Calculated properties

1. Rb2KPdF6 [I4/m], neutral K-on-Rb antisite, 30-atom cell: r²SCAN-L average DOS within approximately ±0.4 eV of the Fermi level 0.304 states/eV per atom
2. orthorhombic Au1 Pd2 Zr2(001) [Cmcm], 4.9 Å thick layer: BEEF-vdW average DOS within approximately ±0.2 eV of the Fermi level 0.925 states/eV per atom
3. 4Hb-TaS$_2$ [P6$_3$/mmc], Gd-on-Ta substitution (Gd$_\text{Ta}$) (site 2 of 2), 6.25% Gd doping: rVV10 average DOS within approximately ±0.4 eV of the Fermi level 0.513 states/eV per atom, largest on-site spin moment 6.930 Bohr magnetons
4. trigonal Al1 C1 N1 Nb1 [P3m1], O-on-C substitution (O$_\text{C}$), 1/9 substitution: SevenNet-l3i5 (machine-learned potential) substitutional energy -3.72 eV
5. orthorhombic Nb10 O3 Se1 [Amm2]: r²SCAN+D3(BJ) density ρ 7.804 g/cm^3, average nearest-neighbor distance 2.362 Å, lattice parameter a 4.428 Å, lattice constant b 4.432 Å, lattice constant c 22.89 Å, avg. distance from O to its 6 NNs 2.395 Å
6. tetragonal Al4 Ni5 Zr1(110) [P4/mmm], 4.1 Å thick layer: PBEsol surface energy γ 1.75 J m-2
7. monoclinic Ba1 Hf1 N4 W1(100) [P2$_1$/m], 10.8 Å thick layer: PET-OMAD-S (machine-learned potential) surface energy γ 0.99 J m-2
8. monoclinic Cd3 Hg2 O6 Zn1 [Cm]: BEEF-vdW ΔH$_f$ -0.83 eV atom⁻¹
9. In3AlAs2Sb2 [Cm], Se substituting for Sb (site 1 of 4), 1 in 8: r²SCAN+D3(BJ)-ATM (remark: doubtful: it includes the strain energy of another functional's geometry) substitutional energy -0.35 eV
10. famatinite-type Cu$_3$AsSe$_4$, Sb-on-Cu substitution (Sb$_\text{Cu}$) (site 2 of 2), 1/12 substitution: r²SCAN+D3(BJ)-ATM+SOC average DOS within approximately ±0.4 eV of the Fermi level 0.435 states/eV per atom
11. tetragonal Cu1 Ir8(110) [I4/mmm], 5.7 Å thick layer: PBEsol surface energy γ 3.19 J m-2
12. trigonal Al3 Ge1 Ir1 Sn1 Y3 [P3], neutral Ge on the Al site (Ge$_\text{Al}$), 27-atom supercell, elemental reference states: r²SCAN+D3(BJ) (remark: doubtful: it includes the strain energy of another functional's geometry) ΔE$_f$ 0.84 eV
13. Zn3Se2Te [Cc]: HSE12 calculated lowest direct band-gap energy E$_{dir}$ 2.467 eV, m$_h$* (harmonic average over directions) 0.347 m0
14. VMo3Ga2C2 [P3m1], neutral Mo vacancy (site 2 of 3), 32-atom cell: HSE12s (remark: doubtful: the average over energy may be far from the value at the Fermi level itself, and can even change the other way) average DOS within approximately ±0.4 eV of the Fermi level 0.430 states/eV per atom
15. Zn3Al2Sn3N8 [P-4], Sc substituting for Al (site 2 of 2), 1 in 4: HSE06 (remark: doubtful: it includes the strain energy of another functional's geometry) substitutional energy -0.51 eV
16. double perovskite Ca₂MnWO₆, Mo substituting for W, 1 out of 4: TM (remark: not the ground state) cell spin magnetic moment 20 Bohr magnetons, largest on-site spin moment 4.335 Bohr magnetons